OH-terminated a-Al₂O₃, reconstructed, then dosed with HF at 3.6 nm⁻², recoil ejection of AlF from the surface, outward kick normal to the surface on all of AlF including shared ligands, 5 Al-O and 1 F-Al bonds to the surface, Al 3.63 Å below the highest atom, A = 1.11 nm², T = 0 K
functional: r²SCAN
remark: a learned potential made the glass
mean Al-O bond length between it and the substrate before the kick: 1.93 Å
initial length of the F–Al bond to the surface: 1.89 Å
d(Al-F) within the group, prior to the kick: 1.83 Å
Σq_Bader of the group before the kick: 1.63 e
Bader partial charge on the recoil aluminum atom before it is kicked: 2.52 e
pre-recoil average Bader net charge of the aluminum atoms bonded to it: 2.52 e